Calculated properties

added fluorine atom in amorphous Ta$_{50}$C$_{25}$N$_{25}$, averaged over cells, excluding ZPE; DFT-r2SCAN (remark: not checked against measurements; an unconverged hop may be higher; for H in metallic glasses such barriers are mostly above the measured ones; a learned potential made the glass); energy barrier to permeation per permeating atom measured from gas-phase F$_{2}$ -1.14 eV
added helium atom in amorphous Ta$_{4}$N$_{5}$, in one cell, at the highest saddle of the easiest endless path, with nearby atoms Ta 1.88, N 2.10, Ta 2.11, Ta 2.28 Å away, without zero-point energy; PBEsol on rescaled r²SCAN geometries (remark: not checked against measurements; for H in metallic glasses such barriers are mostly above the measured ones; a learned potential made the glass); permeation activation energy E$_{perm}$ per helium atom, from the gas phase 3.85 eV; diffusion energy barrier 3.21 eV
added fluorine atom in amorphous Ta$_{4}$N, one cell, highest saddle on the easiest endless route, nearby Ta at 2.15, 2.17, 2.23, 2.30 Å, excluding ZPE; DFT-r2SCAN (remark: not checked against measurements; for H in metallic glasses such barriers are mostly above the measured ones; a learned potential made the glass); energy barrier to permeation per permeating atom measured from gas-phase F$_{2}$ -1.31 eV
added argon atom in amorphous Ta$_{36}$Si$_{14}$N$_{50}$, in one cell, at the highest saddle of the easiest endless path, with nearby atoms N 2.45, N 2.46, Ta 2.52, N 2.54, N 2.56, Ta 2.58, Ta 2.64, Ta 3.09 Å away, without zero-point energy; PBEsol on rescaled r²SCAN geometries (remark: not checked against measurements; the chain of hops may not join up in DFT; for H in metallic glasses such barriers are mostly above the measured ones; a learned potential made the glass); permeation activation energy E$_{perm}$ per argon atom, from the gas phase 7.49 eV